DFT results

Formula; Case; Theory; Remark; Initial-state Zn 1s core-level binding energy shift relative to the Zn average in the defect-free film [eV]; Change in the atom's initial-state Zn 1s binding energy on introducing the defect [eV]
low-density non-crystalline InGaZnO4 (mass density 5.24 g/cm³); "Zn atom (neighbours O at 1.97, 1.97 and 2.02 Å; H at 1.64 Å; nearest metal Zn at 3.10 Å; 1.64 Å from the defect) at interstitial H (charge -1; as H on metal; nearest metals Zn at 1.6 Å, In at 2.0 Å, Ga at 2.9 Å, Ga at 3.1 Å and In at 3.3 Å)"; DFT (r2SCAN); "not checked against measurements; a learned potential made the glass; usually not the lowest form at this charge; without the cell's charged background, about 0.2 eV higher per unit of positive charge; with the core hole its sign may differ"; 0.01; 0.04